We ran DFT (PBE) on a freestanding sheet of ordered LaCI0.5Br0.5 and found that its WF is 4.66 eV. When a freestanding sheet of SnMoS4 is calculated with DFT (PBEsol), the WF is 5.96 eV. We ran HSEsol on a freestanding sheet of TiSeTe (remark: doubtful: this k-mesh is coarse for a metal) and found that its WF is 4.82 eV. When a sheet of CuSnO2 is calculated with RPBE (remark: doubtful), the WF is 4.85 eV. We ran DFT (PBEsol) on a freestanding sheet of VTaAs2Br2 (-0.5% biaxial strain in its plane) (remark: doubtful) and found that its WF is 3.93 eV. We ran WC on a freestanding sheet of NbWMoS6 and found that its WF is 5.86 eV. When a freestanding sheet of HfSnS2Se2 (+3% biaxial strain in its plane) is calculated with DFT (PBEsol), the WF is 6.14 eV. When a freestanding sheet of TiOCl is calculated with DFT (LDA), the WF is 5.39 eV. When a freestanding sheet of TaSnS4 (+1.5% uniaxial strain in its plane, at right angles to a shortest lattice vector) is calculated with DFT (LDA), the WF is 5.77 eV. When a freestanding sheet of VSeTe is calculated with DFT (LDA), the WF is 5.48 eV. We ran DFT (r2SCAN) on a sheet of MoReS3Se (+1.5% uniaxial strain along a shortest lattice vector, other dimensions held) (remark: doubtful) and found that its WF is 4.71 eV. We ran DFT (PBEsol) on a freestanding sheet of SnMoSe3Te (remark: doubtful) and found that its WF is 5.25 eV. We ran DFT (PBE) on a sheet of HfSnSSe3 (remark: doubtful) and found that its WF is 5.93 eV. When a freestanding sheet of TaS2 (-0.75% biaxial strain in its plane) is calculated with MS2, the WF is 6.03 eV. We ran DFT (LDA) on a sheet of TaTe2 (+1.5% biaxial strain in its plane) and found that its WF is 5.22 eV. We ran DFT (r2SCAN) on a freestanding sheet of HfZrTaS6 and found that its WF is 5.30 eV. We ran DFT (PBE) on a freestanding sheet of CuAlPBr (remark: doubtful) and found that its WF is 4.45 eV. When a sheet of AlPSe2Te2 is calculated with optB88-vdW (remark: doubtful), the WF is 5.33 eV. When a sheet of MoReSe4 (+1.6% uniaxial strain in its plane, at right angles to a shortest lattice vector) is calculated with DFT (PBE), the WF is 4.39 eV. When a freestanding sheet of ZrTe2 is calculated with DFT (PBE), the WF is 4.88 eV. We ran DFT (PBE) on a freestanding sheet of ZrSnS2Se2 (+1.5% biaxial strain in its plane) (remark: doubtful) and found that its WF is 6.04 eV. When a sheet of TlGeTe is calculated with DFT (LDA), the WF is 5.35 eV. When a sheet of TaWSe2S2 is calculated with DFT (r2SCAN) (remark: doubtful), the WF is 5.64 eV. When a freestanding sheet of PbSnSe3 (+2.4% uniaxial strain in its plane, at right angles to a shortest lattice vector) is calculated with r2SCAN+rVV10 (remark: doubtful), the WF is 6.05 eV. We ran DFT (PBE) on a freestanding sheet of Mo3Nb2VS12 (+1.5% biaxial strain in its plane) and found that its WF is 6.06 eV. We ran RPBE on a freestanding sheet of NbSe2 and found that its WF is 5.44 eV. When a freestanding sheet of ordered Hf0.5Zr0.5SnSe4 (+2.4% uniaxial strain in its plane, at right angles to a shortest lattice vector) is calculated with HSE03 (remark: doubtful: the step to a band edge, which was taken from another method's bands, may not hold here), the WF is 6.07 eV. We ran DFT (PBEsol) on a freestanding sheet of GeGa2Te4 (remark: doubtful) and found that its WF is 4.84 eV. We ran DFT (PBEsol) on a freestanding sheet of HfReS2Se2 (remark: doubtful) and found that its WF is 5.71 eV. When a freestanding sheet of C is calculated with rVV10 (remark: doubtful), the WF is 4.29 eV. When a freestanding sheet of NbWS4 (on the lattice of NbWSe4) is calculated with DFT (r2SCAN), the WF is 6.11 eV. When a freestanding sheet of Ta4TiS10 is calculated with r2SCAN+SOC, the WF is 6.03 eV.